Calculated properties

[HSE06+D3] hexachlorobenzene (C6Cl6) (remark: doubtful): hole conductivity effective mass (directional harmonic mean) = 2.357 mₑ
[r²SCAN+D3(BJ)] rhombohedral Bi2Te3 in R-3m, +1.6% axial strain in the [0001] direction: hole conductivity effective mass (directional harmonic mean) = 0.216 mₑ; vs observed: unstrained Bi2Te3 (R-3m): hole mass 0.2 m_e (300 K)
[vdW-DF] Cd3Zn2Te4Se in Cm: hole conductivity effective mass (directional harmonic mean) = 0.173 mₑ
[r2SCAN meta-GGA] Bi2WO6 in Aea2, +1% biaxial strain in the (100) plane: hole conductivity effective mass (directional harmonic mean) = 4.198 mₑ, energy relative to the unstrained structure = 1.104 meV atom⁻¹, average in-plane stress (σxx + σyy)/2 (tensile > 0) = 1.269 GPa
[DFT (PBEsol)] InF3 in R-3c, -2% isotropic strain within the (0001) plane (remark: doubtful): hole conductivity effective mass (directional harmonic mean) = 2.996 mₑ
[r2SCAN meta-GGA] Na6Si2O7 in P2/c, -1% biaxial strain in the (001) plane: hole conductivity effective mass (directional harmonic mean) = 6.906 mₑ
[r²SCAN+D3(BJ)] C5H4N2O3S2 in P-1 (remark: doubtful: the cell isn't fully relaxed): hole conductivity effective mass (directional harmonic mean) = 1.847 mₑ
[mTASK] NaMg2AlSeS3 in Cm, +2% isotropic strain within the (010) plane (remark: doubtful): hole conductivity effective mass (directional harmonic mean) = 2.469 mₑ
[AM05] Na2ZnSiSe4 in I-4, external pressure of 2 GPa: hole conductivity effective mass (directional harmonic mean) = 0.508 mₑ
[r²SCAN+rVV10] Sc2Si4O11 in P-1, -1.6% axial strain in the [100] direction (remark: doubtful): hole conductivity effective mass (directional harmonic mean) = 5.474 mₑ
[rMS-RPBEl] Lu2HfN2S2 in I4/mmm: hole conductivity effective mass (directional harmonic mean) = 0.338 mₑ
[DFT (PBEsol)] β-Ge3N4 in P63/m, +3% biaxial strain in the (11-20) plane: hole conductivity effective mass (directional harmonic mean) = 1.433 mₑ, energy relative to the unstrained structure = 22.30 meV atom⁻¹, average in-plane stress (σxx + σyy)/2 (tensile > 0) = 9.489 GPa
[rev-vdW-DF2] C2N2Te2 in P212121, at 4 GPa (remark: doubtful: two programs disagree under rev-vdW-DF2): hole conductivity effective mass (directional harmonic mean) = 1.984 mₑ
[r2SCAN meta-GGA] Sc2InGaO6 in R3, -0.75% axial strain in the [11-20] direction (remark: doubtful): hole conductivity effective mass (directional harmonic mean) = 1.996 mₑ
[r²SCAN+D3(BJ)] C6H8N2O2 in P21/c, -1.2% isotropic strain within the (001) plane: hole conductivity effective mass (directional harmonic mean) = 2.770 mₑ
[DFT (PBEsol)] LaAsO4 in I41/a: hole conductivity effective mass (directional harmonic mean) = 2.286 mₑ
[TASK] ordered RbI1.5Br0.5 in C2/m, lattice fixed to that of K2I3Br (remark: doubtful): hole conductivity effective mass (directional harmonic mean) = 1.825 mₑ
[r²SCAN+D3(BJ)] SBr3 in Cm (remark: doubtful): hole conductivity effective mass (directional harmonic mean) = 3.174 mₑ
[HSE06+D3(BJ)] Zr2SnS2Se4 in P3m1: hole conductivity effective mass (directional harmonic mean) = 0.293 mₑ
[r2SCAN meta-GGA] anti-La2O3-type Mg3N2, +1.5% isotropic strain within the (11-20) plane: hole conductivity effective mass (directional harmonic mean) = 0.464 mₑ, energy relative to the unstrained structure = 3.349 meV atom⁻¹, average in-plane stress (σxx + σyy)/2 (tensile > 0) = 3.078 GPa
[DFT (PBEsol)] Al4Ta3NbO16 in C2: hole conductivity effective mass (directional harmonic mean) = 1.811 mₑ
[r2SCAN meta-GGA] ZnMoO4 in Cmcm: hole conductivity effective mass (directional harmonic mean) = 1.892 mₑ
[TASK] Kr in Fm-3m, external pressure of 1.5 GPa (remark: doubtful): hole conductivity effective mass (directional harmonic mean) = 1.922 mₑ
[PBEsol+D3] K3Cl2Br in P-3m1 (remark: doubtful): hole conductivity effective mass (directional harmonic mean) = 1.941 mₑ
[TASK] Fr2SnH6 in P-3m1: hole conductivity effective mass (directional harmonic mean) = 1.711 mₑ
[r2SCAN meta-GGA] BeCd3Te3S in R3m: hole conductivity effective mass (directional harmonic mean) = 0.434 mₑ
[rVV10] C7H5P in Pc, +1% axial strain along [010] at fixed cross-section (remark: doubtful): hole conductivity effective mass (directional harmonic mean) = 2.477 mₑ
[r2SCAN meta-GGA] keatite (SiO2), under +1.2% shear between [001] and [110] (remark: doubtful): hole conductivity effective mass (directional harmonic mean) = 3.189 mₑ
[DFT-LDA] Hg3Bi2S2Cl8 in C2/m, +0.8% biaxial strain in the (100) plane (remark: doubtful): hole conductivity effective mass (directional harmonic mean) = 3.284 mₑ
[mBJ] KNbO3 in Amm2 (remark: doubtful): hole conductivity effective mass (directional harmonic mean) = 1.892 mₑ
[TASK] AsCl5 in C2/m, at 1 GPa (remark: doubtful): hole conductivity effective mass (directional harmonic mean) = 1.402 mₑ
[HSE06+D3(BJ)] C11H17NO3 in P1, +1.5% uniaxial strain along [001], other dimensions held (remark: doubtful): hole conductivity effective mass (directional harmonic mean) = 6.230 mₑ